- bare Co(0001) slab, MoO2Cl2 adsorbed on a full inhibitor layer of 3-hexyne (bound by hexyne → C6H9* + ½ H2; 3.4 per nm²), less one molecule per cell,, 1.47 nm² cell: r2SCAN+rVV10 (remark: the reference layer relaxed to a lower form) shortest distance from the molecule's Mo to the surface's Co 2.30 Å, height of the precursor's Mo above the undisturbed layer's top heavy atom -2.1 Å, net Bader charge of the adsorbed molecule -1.30 e